DFT results

According to r2SCAN, FeCoSn4 (space group I422, no. 97) has a formation energy per atom of 0.14 eV/atom.
According to r2SCAN+rVV10, the neutral V_{Cd} defect in MgCdZn2Te4 (space group I-42m, no. 121) has a vacancy-induced change in total magnetic moment of 0.00 Bohr magnetons.
At the r2SCAN level, PrSnH (space group Cmcm, no. 63) (remark: 4f moments left out) shows a net spin moment of 0.00 μ_B/atom.
According to an optimally tuned hybrid (PBE-based), LaB2O4Cl (space group P-1) has an optimally tuned short-range exact-exchange fraction of 44.4 % and a quadratic spread of the Wannier function used to tune the functional of 1.48 Å².